First-principles data

Formula	Case	Theory	Remark	Result
amorphous In-Ga-Zn-O (In:Ga:Zn = 1:2:1)	O atom (neighbours Ga at 1.80 Å (which has 4 O), Zn at 1.96 Å (4 O), In at 2.13 Å (5 O); 3.04 Å from the defect) at interstitial H (charge -1; as H on metal; nearest metals In at 1.7 Å, Ga at 2.5 Å, Ga at 3.1 Å, Ga at 3.1 Å and In at 3.2 Å)	LAK ΔSCF on r2SCAN geometries	not checked against measurements; a learned potential made the glass; usually not the lowest form at this charge; without the cell's charged background, about 0.2 eV higher per unit of positive charge	XPS chemical shift ΔE_b of the O 1s level relative to its mean in the defect-free film -0.33 eV
amorphous In-Ga-Zn-O (In:Ga:Zn = 1:1:2)	O atom (of a hydroxyl; neighbours Zn at 1.96 Å (which has 4 O), Zn at 2.00 Å (5 O), In at 2.29 Å (6 O); H at 1.020 Å; 1.02 Å from the defect) at interstitial H (charge +1; as a hydroxyl; nearest metals Zn at 2.4 Å, Zn at 2.4 Å, Zn at 2.5 Å, In at 2.7 Å and Zn at 2.8 Å)	HSE06 ΔSCF on r2SCAN geometries	a learned potential made the glass; includes a lasting rearrangement of the glass; without the cell's charged background, about 0.2 eV higher per unit of positive charge	XPS chemical shift ΔE_b of the O 1s level relative to its mean in the defect-free film 0.77 eV
Al₀.₂₅Ga₀.₇₅N(0001)–Al₂O₃ interface structure	O atom (bonded to 2 Al at 1.76 to 1.79 Å and 1 Ga at 2.06 Å; 2.5 Å from the defect's centre; 1.1 Å into the amorphous Al2O3 from the interface at the Ga face (0001) of Al0.25Ga0.75N) at an O vacancy (charge +2; 3.0 Å into the amorphous Al2O3 from the interface at the Ga face (0001) of Al0.25Ga0.75N) in a stack	PBEsol ΔSCF on HSE06 geometries	atoms' shifts narrowly missed their lab check; one small model of the interface; the glass has partly ordered	E_B − ⟨E_B⟩ for O 1s (average taken inside the amorphous Al₂O₃ without the defect) 0.81 eV; O 1s ΔBE (initial-state part, ref. mean BE inside a-Al₂O₃ without the defect) 1.22 eV; final-state term in ΔE_B(O 1s), taking the interior mean of the defect-free amorphous Al₂O₃ as zero -0.41 eV
Ga-Zn-O in the amorphous phase (Ga:Zn at. ratio 1:1)	O atom (of a hydroxyl; neighbours Ga at 1.93 Å (which has 5 O), Zn at 2.02 Å (5 O), Zn at 2.14 Å (4 O); H at 0.983 Å; 0.98 Å from the defect) at interstitial H (charge +1; as a hydroxyl; nearest metals Zn at 2.3 Å, Ga at 2.6 Å, Ga at 2.6 Å, Zn at 2.6 Å and Zn at 2.7 Å)	LAK ΔSCF on r2SCAN geometries	a learned potential made the glass; without the cell's charged background, about 0.2 eV higher per unit of positive charge	XPS chemical shift ΔE_b of the O 1s level relative to its mean in the defect-free film 1.26 eV
Si(111)–CH₃ (one Si–CH₃ bond on each surface Si)	O atom (in HO2Ru; bonded to Ru) of reacted RuO4 (split into HORu (with H from the slab, on C) and 3 × O (on Si)), adsorption density 0.87 nm⁻²	HSE06 ΔSCF on r2SCAN+rVV10 geometries	not checked against measurements; other products may be lower; less sure, as electrons probably drifted into a level that the hole pulls down	O 1s XPS chemical shift referenced to the O atom bonded to Ru in the free RuO₄ molecule -5.79 eV
HfO₂/SiO₂ on a (001)-oriented silicon substrate	O atom (bonded to 1 Si at 1.60 Å and 1 Hf at 1.97 Å with an angle of 128°; 2.3 Å from the defect's centre; at the SiO2/HfO2 interface nearest the channel's upper face) at an O vacancy (charge 0; 0.1 Å into the amorphous SiO2 from the SiO2/HfO2 interface nearest the channel's upper face) in a stack	HSE06 ΔSCF	atoms' shifts narrowly missed their lab check; one small model of the interface	O 1s core-level shift relative to the same atom in the defect-free structure -0.31 eV
hydroxylated (001) surface of anatase TiO₂ with 4.7 terminal OH groups per nm²	O atom (in C3H9O3Ti; bonded to C and Ti; one of 2 alike) of the adsorbed product of the step O-H* + Ti(OMe)4 → O-Ti(OMe)3* + MeOH, adsorption density 0.78 nm⁻²	PBEsol ΔSCF on r2SCAN+rVV10 geometries	not checked against measurements; the real surface's full reconstruction is left out; the product may have lower forms	core-level O 1s binding-energy shift (relative to O bonded to C and Ti in gaseous Ti(OMe)4) 0.13 eV
amorphous In-Ga-Zn-O (In:Ga:Zn = 1:3:6)	O atom (of a hydroxyl; neighbours Zn at 1.96 Å (which has 4 O), Zn at 2.00 Å (4 O), Zn at 2.21 Å (4 O); H at 0.979 Å; 0.98 Å from the defect) at interstitial H (charge +1; as a hydroxyl; nearest metals Zn at 2.4 Å, Zn at 2.4 Å, Zn at 2.6 Å, Ga at 2.8 Å and Zn at 2.8 Å)	r2SCAN ΔSCF	a learned potential made the glass; includes a lasting rearrangement of the glass; without the cell's charged background, about 0.2 eV higher per unit of positive charge	XPS chemical shift ΔE_b of the O 1s level relative to its mean in the defect-free film 1.82 eV
In-Ga-O in the amorphous phase (In:Ga at. ratio 1:2)	O atom (of a hydroxyl; neighbours Ga at 2.10 Å (which has 5 O), In at 2.18 Å (5 O), In at 2.32 Å (6 O); H at 0.976 Å; 0.98 Å from the defect) at interstitial H (charge -1; as a hydroxyl; nearest metals Ga at 2.5 Å, Ga at 2.6 Å, In at 2.6 Å, Ga at 2.8 Å and In at 2.8 Å)	HSE06 ΔSCF on r2SCAN geometries	a learned potential made the glass; metals trap two of the electrons, and in HSE06 such forms are almost never as stable as charge +1; includes a lasting rearrangement of the glass; without the cell's charged background, about 0.2 eV higher per unit of positive charge	XPS chemical shift ΔE_b of the O 1s level relative to its mean in the defect-free film 1.57 eV
amorphous Al2O3 on bixbyite In2O3(001)	O atom (bonded to 1 H at 0.97 Å and 2 Al at 1.83 to 1.90 Å; bonded to the added H; 1.7 Å into the amorphous Al2O3 from the interface) at W on In's site with added H (charge +4; at the interface) in a stack	PBEsol ΔSCF on HSE06 geometries	atoms' shifts narrowly missed their lab check; one small model of the interface; includes a wider rearrangement of the stack	O 1s core-level shift relative to the same atom in the defect-free structure 3.00 eV; initial-state term of ΔE_B(O 1s) relative to the same atom in the defect-free model 2.49 eV; final-state (screening) contribution to the O 1s binding energy shift relative to the same atom in the defect-free structure 0.51 eV
(001)Si/SiO₂ structure (model no. 3)	O atom (bonded to 2 Si at 1.64 Å with an angle of 129°; 2.5 Å from the defect's centre; 1.8 Å into the Si from the interface) at a regular Si-Si bond with added NH (charge 0; 1.2 Å into the Si from the interface) in a stack	PBEsol ΔSCF on HSE06 geometries	atoms' shifts narrowly missed their lab check; one small model of the interface	O 1s core-level shift relative to the same atom in the defect-free structure 0.13 eV; initial-state term of ΔE_B(O 1s) relative to the same atom in the defect-free model 0.13 eV; final-state (screening) contribution to the O 1s binding energy shift relative to the same atom in the defect-free structure 0.00 eV
a-Al₂O₃/a-SiO₂ stack	O atom (bonded to 3 Al at 1.81 to 1.95 Å; 2.0 Å from the defect's centre; 3.0 Å into the amorphous Al2O3 from the interface) at an O vacancy (charge +2; 3.7 Å into the amorphous Al2O3 from the interface) in a stack	r2SCAN ΔSCF on HSE06 geometries	atoms' shifts narrowly missed their lab check; one small model of the interface; includes a wider rearrangement of the stack	E_B − ⟨E_B⟩ for O 1s (average taken inside the amorphous Al₂O₃ without the defect) 0.97 eV